Calculated properties

At the DFT (r2SCAN) level, an unsupported (110) film with a thickness of 3.11 nm, made of tetragonal CuAl$_2$ (space group I4/mcm) ([001] transport at 300 K, 29-atomic-layer slab with two Al-terminated surfaces, each cleaved 1.35 Å above the underlying Al layer, top side carrying an ordered O adlayer of 4.9 × 10¹⁴ atoms/cm², from projections onto atom-centered spheres) shows a proportion of the total ballistic conductance G$_{bal}$ in atomic plane 18 from the top (a plane of aluminum) of 1.7 %, a proportion of the total ballistic conductance G$_{bal}$ in atomic plane 19 from the top (a plane of copper) of 8.3 %, a proportion of the total ballistic conductance G$_{bal}$ in atomic plane 20 from the top (a plane of aluminum) of 1.6 %, a proportion of the total ballistic conductance G$_{bal}$ in atomic plane 21 from the top (a plane of aluminum) of 3.1 %, a proportion of the total ballistic conductance G$_{bal}$ in atomic plane 22 from the top (a plane of aluminum) of 1.6 % and a proportion of the total ballistic conductance G$_{bal}$ in atomic plane 23 from the top (a plane of copper) of 7.7 %.